First-principles data

non-crystalline InGaZnO₄, O atom (bonded to 3 In and 1 Zn; 3.82 Å from the defect) at interstitial H (charge -1; as H on metal; nearest metals Zn at 1.6 Å, Zn at 1.8 Å, Ga at 2.6 Å, Zn at 2.7 Å and In at 3.2 Å); HSE06 on r2SCAN geometries (remark: such values missed their lab check; a learned potential made the glass; usually not the lowest form at this charge; the sign means little, as η is near 1); quadrupole coupling C_Q of ¹⁷O 2.35 MHz